With r2SCAN, we obtain for Cd3NCl2I (space group Pm) (remark: doubtful: it includes the strain energy of another functional's geometry) a formation energy of -0.6 eV per atom.